Simulation summary

Within r²SCAN0, LaYV2O8 (I-4) is found to have an energy of mixing ΔE_mix (reference states: YVO4 and LaVO4, both in space group I41/a) of 14.48 meV atom⁻¹.